First-principles data

* BeP2 (C2/c), Ir substituting for P (site 1 of 5), 1 in 16: SevenNet-l3i5 (machine-learned potential) substitution energy 1.59 eV
* NiCu8Al3 (C2), Au substituting for Cu (site 5 of 5), 1 in 32: BEEF-vdW (remark: doubtful: it includes the strain energy of another functional's geometry) substitution energy 0.05 eV
* LaZnNiGe2 (I-4m2), Au-on-Zn substitution, 1 in 5: SevenNet-0 (machine-learned potential) substitution energy -0.16 eV
* Sr2NiGe (R3m), Zn substituting for Ge, 1 in 7: HSE substitution energy 1.04 eV